- bare Ge(100), with buckled dimers (p(2×2)), surface Ge atom (bonded to 3 Ge, and to Cl of the adsorbate; 0.6 Å below the adsorbate-free surface's top heavy atom) beside intact adsorbed AlMe2Cl, coverage 0.78 per nm²: r²SCAN on r²SCAN+rVV10 geometries (remark: at best metastable, as a reacted form is lower) Bader atomic charge q(Ge) in the electronic ground state 0.26 e, final-state Bader charge of Ge, including the core-hole charge 0.03 e